At the PBEsol level, the (11-20) surface plane of Al1 O3 Y1 [R-3c] (10.5 Å thin film) shows a mean distance to the nearest neighbour of 1.930 Å, a distance between the film's outermost nuclei of 9.758 Å and a shortest distance between two atoms of 1.815 Å.